| Formula | Case | Functional | Magnetic moment within the TiO2's atomic spheres (at 92.36 fs) [μB] | Magnetic moment within the TiO2's atomic spheres (at 117.52 fs) [μB] |
|---|---|---|---|---|
| initially bare TiN(100), then modified (added O: 5.6 per nm²) | recoil ejection of TiO2 from the surface, kick along the outward normal to the group TiO2 as a whole with ligands that it shared with its neighbours, which has 2 Ti-N and 2 O-Ti bonds to the surface and whose Ti lies 1.04 Å below the highest atom, 0.71 nm² cell at 0 K, one trajectory after a recoil of 16.89 eV | r2SCAN molecular dynamics | 0.55 | 0.10 |